compound	space group	case	theory	remark	result
HfGa2	P6/mmm	-	DFT (PBEsol)	-	density of states within about 0.2 eV of the Fermi level 0.172 states/eV per atom; mean Fermi velocity 5.046 10⁵ m/s
nickel monoaluminide (NiAl)	P6₃/mmc	-	hybrid DFT (HSE06)	-	density of states within about 0.2 eV of the Fermi level 0.261 states/eV per atom; mean Fermi velocity 10.07 10⁵ m/s
TlInS	Cmcm	-1.6% biaxial strain in the (001) plane	r2SCAN+SOC	-	density of states within about 0.2 eV of the Fermi level 0.176 states/eV per atom
TiCr₅	C2/m	-	hybrid DFT (HSE06)	-	density of states within about 0.2 eV of the Fermi level 0.450 states/eV per atom; shear modulus (Hill average) 85.53 GPa; Young's modulus (Hill average) 230.3 GPa; Poisson's ratio (Hill average) 0.346; longitudinal speed of sound in a polycrystal 7.103 km/s; transverse speed of sound in a polycrystal 3.445 km/s
LaRu₂GeP	I4mm	-	hybrid DFT (HSE06)	-	density of states within about 0.2 eV of the Fermi level 0.332 states/eV per atom; shear modulus (Hill average) 92.97 GPa; Young's modulus (Hill average) 227.0 GPa; elastic constant C11 302.2 GPa; elastic constant C12 106.2 GPa; elastic constant C13 78.08 GPa
YPd₅Si	P4/mmm	-	hybrid DFT (HSE06)	-	density of states within about 0.2 eV of the Fermi level 0.118 states/eV per atom
Zr₄CoPd	P4/mmm	-	hybrid DFT (HSE06)	-	density of states within about 0.2 eV of the Fermi level 0.563 states/eV per atom; spin polarisation near the Fermi level -7.08 %; largest spin moment on one atom 1.798 μB
CaPd₂Ga₃	P6/mmm	-	WC	-	density of states within about 0.2 eV of the Fermi level 0.482 states/eV per atom
CaAg₂	Imma	-1.5% biaxial strain in the (010) plane	DFT (r2SCAN)	-	density of states within about 0.2 eV of the Fermi level 0.369 states/eV per atom; energy relative to the unstrained cell 4.117 meV/atom; mean in-plane stress, positive in tension -2.018 GPa
D022 NbNi₃	-	+1% uniaxial strain along [110]	vdW-DF-cx	-	density of states within about 0.2 eV of the Fermi level 0.427 states/eV per atom; mean Fermi velocity 3.986 10⁵ m/s; energy relative to the unstrained cell 1.225 meV/atom; uniaxial stress, positive in tension 2.943 GPa
PtB	P63/mmc	-	DFT (PBEsol)	-	density of states within about 0.2 eV of the Fermi level 0.532 states/eV per atom; mean Fermi velocity 5.211 10⁵ m/s
Zr₂VFe₃	R3̄m	-	DFT (LDA)	doubtful: it relaxed to a cell whose proportions differ from the given one's by over 8%	density of states within about 0.2 eV of the Fermi level 1.036 states/eV per atom; spin polarisation near the Fermi level -21.26 %; largest spin moment on one atom 0.497 μB